r2SCAN ΔSCF predicts that a Zn atom (neighbours O at 1.86, 1.92 and 2.14 Å; H at 1.70 Å; nearest metal In at 2.97 Å; 1.7 Å from the defect) at an O vacancy holding one H (charge +1; as H on metal; the missing O was bonded to 1 In and 3 Zn; nearest metals Zn at 1.8 Å, Zn at 2.0 Å, In at 2.2 Å, Zn at 2.6 Å and Ga at 3.3 Å) in glassy InGaZnO4 (remark: not checked against measurements; a learned potential made the glass; without the cell's charged background, about 0.2 eV higher per unit of positive charge) has a core-level Zn 2p binding-energy shift (relative to its element's mean in the defect-free film) of 0.30 eV.